Compound	Symmetry	Case	Functional	Remark	Result
reaction N2H4* → 2 NH2* on Mo(110) precovered with 1.1 PhEt per nm²	-	1.75 nm² cell, PhEt: ethylbenzene	RPBE//rev-vdW-DF2	not checked against measurements	reaction energy (each species adsorbed separately) -2.65 eV
Cl/Si(001)-(2×1)	-	band of the Ge-Cl stretch of Cl bonded to Ge (one mode per cell) at the reacting site before the step SiCl2(g) + Cl* → SiCl3* (at a surface Ge atom next to Ge), supercell cross-section 2.4 nm²	rev-vdW-DF2	-	harmonic wavenumber 386 cm-1
Al3 Lu1	Pm-3m	V_Al–V_Lu complex	RPBE	the same calculation in r2SCAN missed its lab check on diffusion in compounds; a lower path may exist	migration barrier 1.65 eV; activation energy of diffusion, formation plus migration (stoichiometric crystal at 300 °C) 3.86 eV
gaseous tetrakis(tert-butoxo)tin (Sn(OtBu)4)	-	O atom (bonded to C and Sn; one of 4 alike), molecule in isolation	HSE06 ΔSCF on r2SCAN+rVV10 geometries	-	core-level O 1s binding energy (from the vacuum level, calibrated to one measured line) 536.45 eV; core-level O 1s binding-energy shift (relative to O bonded to 2 H in gaseous H2O) -3.45 eV
gas-phase ion-pair formation e⁻ + RhCp(C2H4)2 → Rh(C2H4)2⁺ + Cp⁻ + e⁻	-	-	B2GP-PLYP-D3(BJ)//ωB97X-D3(BJ)	not checked against measurements; a ground state's spin is unsure	thermochemical threshold energy at 0 K 8.84 eV
hydroxylated monoclinic ZrO2(-111), with 4.5 bridging OH per nm²	-	reaction O-H* + Ru(tmm)(CO)3 → O-Ru(CO)3(tmm·H)* (Ru(tmm)(CO)3 = tricarbonyl(trimethylenemethane)ruthenium) at a full inhibitor layer of acetic acid (bound by AcOH + OH* → C2H3O2* + H2O; 4.5 per nm²), less one molecule per cell,, 1.33 nm² cell	r2SCAN+rVV10	-	reacting H-C distance at the transition state 1.22 Å; reacting Ru-O distance at the transition state 3.12 Å; reacting O-H distance at the transition state 1.55 Å; reacting Ru-C distance at the transition state 2.61 Å
In-Ga-Zn oxide (amorphous, 2:1:1 metal atomic ratio)	-	O atom (neighbours Ga at 1.80 Å (which has 4 O), In at 2.05 Å (6 O), In at 2.16 Å (6 O); 2.2 Å from the defect) at an O vacancy (charge +2; the missing O was bonded to 1 In and 2 Ga; nearest metals Ga at 2.3 Å, In at 2.5 Å, Ga at 2.6 Å, In at 3.1 Å and In at 3.6 Å)	r2SCAN ΔSCF	not checked against measurements; a learned potential made the glass; without the cell's charged background, about 0.2 eV higher per unit of positive charge	core-level O 1s binding-energy shift (relative to its element's mean in the defect-free film) -0.15 eV
a-Ga-Zn-O (Ga:Zn = 1:2) containing an H_i defect	-	-	HISS	a learned potential made the glass; leaves out levels buried in the valence band	standard deviation over sites of the filled Kohn-Sham level of H (charge -1) 0.29 eV
wurtzite gallium(III) nitride	P6_3mc	interstitial Co atom, charge +2, spin 3/2, about C3v symmetry, nucleus: Ga with 4 N at 1.90 to 2.02 Å and 1 Co at 2.58 Å, 2.58 Å from the atom with the most spin, mean of 3 alike	DD-PBE0 on HSE06 geometries	the sign means little, as η is near 1	quadrupole coupling eQVzz/h of ⁶⁹Ga -27.2 MHz
O vacancy near the interface of the (001) face of monoclinic HfO2 on amorphous SiO2	-	3.5 Å into the monoclinic HfO2 from interface 2, at a site bonded to 3 Hf, Fermi level at the VBM of monoclinic HfO2, against O2 molecules	HSE06	one site in one model; a nearby site is lower; a lower state of another sort isn't counted; not checked against measurements	formation energy (charge +1) 2.41 eV
isolated Ru adatom at the A step of stepped Ru(0001), the step having a square microfacet and Bi in every third edge site	-	-	PBEsol	the same calculation in r2SCAN+rVV10 missed its lab check on metal adatoms; the adatom is metastable, as it's lower once it enters or rearranges the surface; functionals disagree on its spin; the added element's arrangement is assumed	adsorption energy at the step's foot, from the free atom (negative if bound) -7.349 eV
C40 tantalum disilicide	P6_222	DFT-r2SCAN optimised crystal structure	LAK + Boltzmann transport with a constant mean free path	the same calculation in r2SCAN missed its lab check; the mean Hall coefficient's sign depends on the scattering that is assumed	ordinary weak-field Hall coefficient at 295 K (negative if electron-like) (field along a) 1.29 ×10⁻¹⁰ m³/C; ordinary weak-field Hall coefficient at 295 K (negative if electron-like) (field along c) 4.82 ×10⁻¹⁰ m³/C; ordinary weak-field Hall coefficient at 295 K (negative if electron-like) (averaged over directions) 2.47 ×10⁻¹⁰ m³/C
H-terminated Ge(100)-(2×1), one H per surface dimer atom	-	reaction Ge-H* + Ge2H6 → Ge-GeH2(GeH3)* + H2, 1.28 nm² slab cell, gas phase at 10 Pa	transition-state theory on rev-vdW-DF2//r2SCAN+rVV10	this method missed its lab check on sticking probabilities; a lower path may exist	log10 of the net rate per site in s⁻¹, ignoring competing reactions (150 °C) -13.5; log10 of the net rate per site in s⁻¹, ignoring competing reactions (250 °C) -10.8; log10 of the net rate per site in s⁻¹, ignoring competing reactions (350 °C) -9.0; log10 of the net rate per site in s⁻¹, ignoring competing reactions (450 °C) -7.6
short-circuited Pt(111)/wurtzite Al0.67Sc0.33N(0001)/Pt(111) capacitor	-	8 cation planes thick, ordered alloy with zigzag chains of the rarer cation, fcc Pt strained to fit the film, abrupt single-domain model, with Al in place of all the outermost cations at its top interface, polarized toward the top interface, planes counted from the interface that the polarization points away from	r2SCAN+rVV10	not checked against measurements	out-of-plane polar cation-anion offset in cation plane 1 0.44 Å; out-of-plane polar cation-anion offset in cation plane 2 0.51 Å; out-of-plane polar cation-anion offset in cation plane 3 0.51 Å; out-of-plane polar cation-anion offset in cation plane 4 0.51 Å; out-of-plane polar cation-anion offset in cation plane 5 0.50 Å; out-of-plane polar cation-anion offset in cation plane 6 0.49 Å
the gas-phase reaction [La(NHMe)3]2 → 2 La(NHMe)3	-	-	a collision-limit estimate on r2SCAN-D4//PBE0-D3(BJ)	not checked against measurements	log10 of an upper bound on the high-pressure rate constant in s⁻¹ (200 °C) -2.6; log10 of an upper bound on the high-pressure rate constant in s⁻¹ (300 °C) 1.1; log10 of an upper bound on the high-pressure rate constant in s⁻¹ (400 °C) 3.6
amorphous SiO2 sandwiched between W(110) electrodes with 1.8 additional O atoms/nm²	-	mean line of the regular Si atoms 3 to 5.5 Å from the metal in the amorphous SiO2 in a stack	r2SCAN ΔSCF	one small model of the interface; the stack has a lower, rebuilt form; the oxide's binding energies are probably too high	core-level Si 2p binding energy (from the Fermi level, calibrated to one measured line) 103.34 eV